Crystal	Case	Functional	Remark	Solute segregation energy with respect to its preferred site in bulk CoSi2 (negative = favourable) [eV]
interstitial carbon in the asymmetric Σ17 (1 -5 5)/(-7 -1 1) boundary with 61.9° misorientation in fluorite-structured CoSi2	ML-potential energy ranking 1 of 107 (1 = lowest energy), solute loading 0.99 atoms per nm²	DFT (PBEsol)	not checked against measurements; may depend on the cell's size	-1.02